Calculated properties

With r2SCAN meta-GGA, we obtain for Co2DyB2 (I4/mmm) (remark: 4f moments left out) a net magnetic moment μ of 0.00 Bohr magnetons per atom.

Calculations on Nb2Ta2CaNa2O8 (Amm2) with r2SCAN meta-GGA yield a net magnetic moment μ of 0.00 Bohr magnetons per atom.